At the HSE06 on r2SCAN+rVV10 geometries level, a freestanding HfO₂ membrane with (100) faces and 6 cation layers, derived from the polar oIII polymorph (Pca2_1) (c as the polar axis, uptake of 2 NH₃ per surface in a 25 Å² cell) (remark: not checked against measurements; the bare film is only metastable; it may have no barrier to the lower form; sensitive to the arrangement of H; only metastable) shows an ionisation energy change ΔIE from the bare film (bulk band-edge reference, two-face average) of -3.84 eV.